At the HSE06 level, a (110)-oriented surface of tetragonal Co3Pt5 in P4/mmm, No. 123 (3.8 Å thick layer) (remark: doubtful: the cells may be in different spin or electronic states, so their differences needn't come from the stated change) shows a density of states within about 0.2 eV of the Fermi level of 0.413 states/eV per atom, a spin polarisation near the Fermi level of -34.02 % and a largest spin moment on one atom of 2.538 μB.
At the r2SCAN+SOC level, the (001) surface of MgAgF4 in P21/c (5.4 Å film) shows a density of states within about 0.2 eV of the Fermi level of 0.796 states/eV per atom.
At the SCAN+rVV10 level, a (100)-oriented surface of tetragonal SrPtAl2Si in I4mm, No. 107 (12.6 Å thick layer) shows a density of states within about 0.2 eV of the Fermi level of 0.357 states/eV per atom.
At the WC level, a (101)-oriented surface of bct elemental tin in I4/mmm, No. 139 (15.4 Å thick layer) shows a density of states within about 0.2 eV of the Fermi level of 0.606 states/eV per atom.
According to r2SCAN, a (001)-oriented surface of orthorhombic Sc2ZrN3 in Immm, No. 71 (9.5 Å thick layer) has a density of states within about 0.2 eV of the Fermi level of 0.312 states/eV per atom.
At the PBEsol level, a (11-20)-oriented surface of hexagonal MnMoP2 in P6_3/mmc, No. 194 (4.8 Å thick layer) shows a density of states within about 0.2 eV of the Fermi level of 0.644 states/eV per atom, a spin polarisation near the Fermi level of -19.13 % and a largest spin moment on one atom of 2.431 μB.
At the r2SCAN level, a (100)-oriented surface of tetragonal PtNi3Al4 in I4/mmm, No. 139 (6.2 Å thick layer) (remark: doubtful) shows a density of states within about 0.2 eV of the Fermi level of 0.413 states/eV per atom.
According to BEEF-vdW, a (010)-oriented surface of monoclinic Zr3C2O in C2/m, No. 12 (4.9 Å thick layer) has a density of states within about 0.2 eV of the Fermi level of 0.364 states/eV per atom.
According to r2SCAN, the (110) surface of Co2ZnSi in Fm-3m (3.9 Å film) has a density of states within about 0.2 eV of the Fermi level of 1.124 states/eV per atom.
According to HISS, a (0001)-oriented surface of rhombohedral Au3Sn3Bi in R-3, No. 148 (12.1 Å thick layer) has a density of states within about 0.2 eV of the Fermi level of 0.506 states/eV per atom.
According to HISS, a (110)-oriented surface of tetragonal V3Ag2 in I4/mmm, No. 139 (8.5 Å thick layer) has a density of states within about 0.2 eV of the Fermi level of 0.494 states/eV per atom.
At the rVV10 level, a free-standing 2D crystal of hexagonal niobium(IV) telluride in P-6m2, No. 187 (layer number N = 1) shows a density of states within about 0.2 eV of the Fermi level of 1.089 states/eV per atom.
At the r2SCAN level, Y2InN in Cmcm shows a density of states within about 0.2 eV of the Fermi level of 0.675 states/eV per atom.
At the r2SCAN+SOC level, a (110)-oriented surface of tetragonal Ta5W4Al in P4/mmm, No. 123 (9.2 Å thick layer) (remark: doubtful) shows a density of states within about 0.2 eV of the Fermi level of 0.690 states/eV per atom.
According to HSE06, tetragonal ZrIn2Ga in I4/mmm, No. 139 has a density of states within about 0.2 eV of the Fermi level of 0.242 states/eV per atom and a mean Fermi velocity of 9.014 10⁵ m/s.
According to r2SCAN, a (11-20)-oriented surface of rhombohedral SrCa2Zn2Si2 in R-3m, No. 166 (6.3 Å thick layer) has a density of states within about 0.2 eV of the Fermi level of 0.506 states/eV per atom.
According to LDA, a (100)-oriented surface of tetragonal La2Ni2Ga in P4/mbm, No. 127 (7.2 Å thick layer) has a density of states within about 0.2 eV of the Fermi level of 0.694 states/eV per atom.
According to HSE06, a (100)-oriented surface of triclinic Au4InSi in P-1, No. 2 (13.4 Å thick layer) (remark: doubtful: the cells may differ in a second way, such as a distortion that only some of them made, so their differences needn't come from the stated change) has a density of states within about 0.2 eV of the Fermi level of 0.272 states/eV per atom.
According to HSE06, a (100)-oriented surface of orthorhombic BaNiGe in Pnma, No. 62 (11.7 Å thick layer) has a density of states within about 0.2 eV of the Fermi level of 0.568 states/eV per atom.
At the rev-vdW-DF2 level, the (11-20) surface of SrPtSb in P-6m2 (4.5 Å film) (remark: doubtful) shows a density of states within about 0.2 eV of the Fermi level of 0.816 states/eV per atom.
At the N12 level, a (100)-oriented surface of orthorhombic Zr2Al3 in Fdd2, No. 43 (4.8 Å thick layer) shows a density of states within about 0.2 eV of the Fermi level of 0.952 states/eV per atom.
At the vdW-DF2 level, a (010)-oriented surface of orthorhombic NbCoGe in Pnma, No. 62 (7.4 Å thick layer) shows a density of states within about 0.2 eV of the Fermi level of 1.050 states/eV per atom.
According to r2SCAN, a (10-10)-oriented surface of hexagonal La3Rh2In3 in P-62m, No. 189 (6.6 Å thick layer) (remark: doubtful) has a density of states within about 0.2 eV of the Fermi level of 0.715 states/eV per atom.
According to HSE06, the (10-11) surface of Mg2Pd3Sn3 in P63/mcm (10.9 Å film) has a density of states within about 0.2 eV of the Fermi level of 0.325 states/eV per atom.